When YbBe2N2 (P-3m1) is calculated with r2SCAN meta-GGA, the cell volume per atom is 9.1 A^3/atom.